DFT results

Calculations on an O atom (neighbours Zn at 1.92 Å (which has 4 O), Zn at 1.97 Å (3 O), Zn at 1.99 Å (4 O), Zn at 2.01 Å (4 O); 3.24 Å from the defect) at an O vacancy holding one H (charge 0; as H on metal; the missing O was bonded to 1 Ga and 3 Zn; nearest metals Ga at 1.7 Å, Zn at 2.0 Å, Zn at 2.8 Å, Zn at 3.1 Å and Ga at 3.5 Å) in amorphous Ga-Zn oxide (Ga:Zn = 1:2) with HSE06 on r2SCAN geometries (remark: a learned potential made the glass; the structure isn't a minimum in HSE06; it may ionize in a larger cell; this form is never the stable one in HSE06) yield an integrated s spin density within the atom's PAW sphere of 0.008 electrons and an on-site p spin magnetisation within the PAW radius of 0.022 electrons.
With DFT (r2SCAN), we obtain for Ti-substituted α-Ga2O3 (R-3c, 1.56% Ti on the Ga site, 6.5×10²⁰ cm⁻³) (q = 0 dopants in a periodic supercell, undoped-host r2SCAN lattice parameters, 1 site symmetry, scalar-relativistic) (remark: not checked against measurements; another form is close in energy, and other methods may prefer it; dopant states pin the Fermi level, so the carrier count is an estimate) an average position of the lowest majority-spin Ti d state in the conduction band above E_VBM of 3.80 eV, an onset of the lowest majority-spin Ti d-derived states in the conduction band above the VBM of 3.80 eV, an upper edge of the lowest majority-spin Ti d band in the conduction band, above the VBM of 3.80 eV, an electron filling of the lowest-lying majority-spin titanium d level within the conduction band of 100 % and a Ti contribution to the lowest Ti d level in the conduction band, majority-spin channel of 87 %.
Calculations on the reaction CH3OH* → CH3O* + H* on Mo(110) precovered with 6.2 I per nm² (1.12 nm² cell) with harmonic transition-state theory on RPBE//rev-vdW-DF2 (remark: the reactant is unbound in this method, so this means little) yield a log10 of the forward rate coefficient in s⁻¹ at 200 °C of 9.9, a log10 of the forward rate coefficient in s⁻¹ at 300 °C of 10.5 and a log10 of the forward rate coefficient in s⁻¹ at 400 °C of 10.9.
With HSE06 on r2SCAN geometries, we obtain for the intrinsic stacking fault on (111) in cubic BeTe (beryllium telluride) in No. 216 (periodic images 46 Å apart) a computed band gap of the perfect crystal of 2.690 eV.